CaPdAlSi2 [I-4m2], neutral Vac(Si) center, 45-site supercell
functional: HSE06 hybrid DFT
density of states within about 0.4 eV of the Fermi energy: 0.202 states/eV per atom

MgYAu2Zn2 [P-3m1], Ga(Zn) center, sublattice concentration 1/12
functional: r²SCAN+SOC
density of states within about 0.4 eV of the Fermi energy: 0.429 states/eV per atom